{"compound": "Rb4Mn3ZrO2F10", "space_group": "P4/mmm, No. 123", "method": "PBEsol+U", "remark": "without LO-TO splitting", "ω_max(Γ) [cm-1]": 463}
{"compound": "silver copper aluminum telluride (AgCuAl2Te4)", "space_group": "I-42m, No. 121", "method": "HSE06", "average volume per atom [Å3/atom]": 29}
{"compound": "Sc3SeS3", "space_group": "Cc, No. 9", "method": "r2SCAN", "average volume per atom [Å3/atom]": 21}
{"compound": "AlSiC2", "space_group": "P-4m2, No. 115", "method": "r2SCAN", "bulk modulus [GPa]": 184}
{"compound": "hafnium niobium oxide (HfNb3O6)", "space_group": "R-3, No. 148", "method": "HSE06", "calculated electronic band gap [eV]": 2.0}
{"compound": "zirconium niobium nitride (ZrNb3N3)", "space_group": "Pm-3m, No. 221", "system": "spin-orbit: if heavy", "method": "linear response in r2SCAN", "electron-phonon mass enhancement parameter λ at the r2SCAN level, after any spin-orbit coupling correction": 0.81}
{"compound": "orthorhombic BaCeO3", "space_group": "Pnma, No. 62", "method": "r2SCAN", "fully quasi-harmonic mean linear thermal expansivity at T = 300 K computed with r2SCAN [×10⁻⁶ K⁻¹]": 9.5, "absolute ratio of negative- to positive-Grüneisen mode contributions to thermal expansion at 300 K, calculated with r²SCAN [%]": 0.00, "lowest linear thermal expansion coefficient in any direction at 300 K (r2SCAN) [×10⁻⁶ K⁻¹]": 5.9, "maximum directional CTE α_max (r2SCAN, 300 K) [×10⁻⁶ K⁻¹]": 11.4, "range of linear CTE across the three axes (r2SCAN, 300 K) [×10⁻⁶ K⁻¹]": 5.5, "thermal expansion coefficient along the axis of lowest expansion at 300 K calculated with r2SCAN [×10⁻⁶ K⁻¹]": 5.9, "expt.": "linear thermal expansion coefficient = 11.2 10⁻⁶/K (298 to 1000 K)"}
{"compound": "manganese vanadium oxide (MnV5O12)", "space_group": "Pm, No. 6", "method": "r2SCANh", "magnetization M [μB per atom]": 0.4}
{"compound": "platinum indium tantalum oxide (PtInTaO6)", "space_group": "P42nm, No. 102", "method": "r2SCAN", "electronic contribution to the dielectric constant from r2SCAN": 6.04}
{"compound": "intermetallic Y2MgAu6", "space_group": "I4/mmm, No. 139", "method": "r2SCAN, from the Fermi surface", "⟨ωp⟩ [eV]": 5.09}
{"compound": "GeAs", "space_group": "Pbam", "system": "(100) surface", "method": "r2SCAN", "E_surf [J m⁻²]": 0.4}
{"compound": "TaMoO4", "space_group": "Cmmm", "method": "r2SCAN+U", "shear elastic modulus [GPa]": 87, "elastic modulus [GPa]": 231}
{"compound": "In2SnTe2Se2", "space_group": "P-3m1, No. 164", "method": "HSE06", "calculated electronic band gap [eV]": 0.7}
{"compound": "hafnium molybdenum carbide (HfMoC2)", "space_group": "P4/mmm, No. 123", "method": "r2SCAN", "magnetization M [μB per atom]": 0.0}
{"compound": "Y3Zr9Pt9Au3Sb14As2", "space_group": "R3", "method": "r2SCAN with independent particles and HSE06's gap, where absorption reaches 1 per μm", "remark": "by direct transitions alone, 0.20 eV above the indirect gap", "photon energy at which the absorption coefficient reaches 1 μm⁻¹ [eV]": 1.26}
{"compound": "RbBaYWO6", "space_group": "F-43m", "system": "temperature: 300", "method": "r2SCAN", "r2SCAN BTE lattice thermal conductivity along c at 300 K [W m-1 K-1]": 3.37}
{"compound": "nickel silicide (NiSi2)", "space_group": "Fm-3m, No. 225", "system": "(110) face, no spin", "method": "r2SCAN", "work function Φ [eV]": 4.6, "expt.": "NiSi2 (Fm-3m): work function = 5.03 eV"}
{"compound": "rubidium vanadium tungsten oxide (RbVWO6)", "space_group": "Cc, No. 9", "method": "r2SCAN", "average volume per atom [Å3/atom]": 15}
{"compound": "barium lanthanum indium oxide (BaLa2In2O7)", "space_group": "P42/mnm, No. 136", "system": "temperature: 300", "method": "Boltzmann equation in PET-MAD, on a structure that the potential relaxed and DFT didn't", "coherence (tunnelling) conductivity normalised to total κL at 300 K (BTE, MLIP force constants) [%]": 30.02, "4ph share of the total scattering rate of heat-carrying phonons at 300 K (phonon BTE with an ML potential) [%]": 4.6, "κ-weighted median phonon MFP (MLIP, BTE, 300 K) [nm]": 20.8, "phonon thermal conductivity along a at 300 K from the BTE with MLIP force constants [W m-1 K-1]": 2.28, "κL along b at 300 K (BTE, MLIP) [W m-1 K-1]": 2.28, "κL along c at 300 K (MLIP-BTE) [W m-1 K-1]": 2.01}
{"compound": "vanadium cobalt arsenide (VCoAs)", "space_group": "F-43m, No. 216", "system": "temperature: 300", "method": "self-consistent phonons (a learned potential corrected by r2SCAN, on DFT's structure as the potential relaxed it when warm)", "static ω_min in the supercell (SCPH, r2SCAN-corrected ML potential, T = 300 K) [cm-1]": 77, "static ω of the softest cell-doubling phonon (T = 300 K, SCPH, r²SCAN-corrected ML potential) [cm-1]": 116, "static ω(Γ) of the lowest optical branch at T = 300 K (SCPH, ML potential corrected to r2SCAN) [cm-1]": 237, "lattice anharmonicity σ for thermal plus zero-point displacements at 300 K by SCPH with an r2SCAN-corrected machine-learning force field": 0.22, "SCPH atomic volume at 300 K using an r2SCAN-corrected potential [Å3/atom]": 14.05, "F_vib(300 K, SCPH, r2SCAN-corrected MLIP) [meV/atom]": -6.2}
{"compound": "tin bismuth antimonide (SnBi2Sb2)", "space_group": "P-3m1, No. 164", "system": "no spin", "method": "r2SCAN+rVV10", "calculated electronic band gap [eV]": 0.0}
{"compound": "Cs2KBa2W2O8(AsO4)", "space_group": "P-1, No. 2", "method": "r2SCAN0", "calculated electronic band gap [eV]": 6.5}
{"compound": "CuAl2Si2As5", "space_group": "P1", "system": "(432) surface", "method": "r2SCAN", "E_surf [J m⁻²]": 0.8}
{"compound": "intermetallic La2NiIr3", "space_group": "R-3m, No. 166", "method": "r2SCAN", "magnetization M [μB per atom]": 0.0}
{"compound": "Mg2IrAs", "space_group": "F-43m", "method": "r2SCAN+rVV10", "E_f [eV/atom]": -0.2}
{"compound": "Ca5Sn2Ge2Te3", "space_group": "P4/mmm", "system": "(111) surface", "method": "r2SCAN", "work function Φ [eV]": 3.5}
{"compound": "aluminum sulfide (AlS)", "space_group": "P63/mmc, No. 194", "method": "r2SCAN", "magnetization M [μB per atom]": 0.0}
{"compound": "(114)-oriented AlGe2As surface", "space_group": "I-42d, No. 122", "method": "r2SCAN", "E_surf [J m⁻²]": 0.8}
{"compound": "nickel niobium oxide (NiNb2O6)", "space_group": "P21/c, No. 14", "system": "(010) face", "method": "r2SCAN+U", "E_surf [J m⁻²]": 1.1}
{"compound": "Cu2MgGeTe4", "space_group": "I-42m, No. 121", "system": "temperature: 600, bands: hse06, carriers: electrons, doping: 19", "method": "strained cells' levels (r2SCAN, without spin-orbit coupling)", "electron deformation potential [eV]": 3.4}
{"compound": "lizardite-1T (Mg3Si2O5(OH)4)", "method": "r2SCAN+rVV10", "κ_lat along the a axis at 300 K from the phonon Boltzmann equation in r2SCAN [W m-1 K-1]": 20.22, "κL along b at 300 K (r2SCAN, phonon BTE) [W m-1 K-1]": 20.22, "r2SCAN BTE lattice thermal conductivity along c at 300 K [W m-1 K-1]": 3.90, "phonon mean free path at which the normalized cumulative κL reaches 0.5 (BTE with r2SCAN, T = 300 K) [nm]": 46.0, "κL (avg., isotopically pure, 300 K, r2SCAN-BTE) [W m-1 K-1]": 14.87, "four-phonon contribution to the total scattering rate of heat-carrying phonons at 300 K (BTE, r2SCAN) [%]": 18.0, "expt.": "thermal conductivity = 2.33 W/(m K) (lizardite, 298 K)"}
{"compound": "indium aluminum bismuth antimonide (In3Al2BiSb4)", "space_group": "R3m, No. 160", "system": "(11-23) face", "method": "r2SCAN+rVV10", "remark": "may be polar", "E_surf [J m⁻²]": 0.7}